MgS2 (R-3m) / WC / computed band gap 0.88 eV
Mo₄Ti₅ (P-3m1, trigonal), biaxially strained by +2.4% in the (10-10) plane, cell otherwise fixed / EAM (force field) / energy relative to the unstrained cell 20.77 meV/atom / mean in-plane stress, positive in tension 7.905 GPa
Pt₃TeSe₅ (R3, rhombohedral) / rev-vdW-DF2 / density of states within about 0.2 eV of the Fermi level 0.305 states/eV per atom
Al₃WMo₂O₁₂ (C2/m, monoclinic) / DFT (r2SCAN) / computed band gap 0.00 eV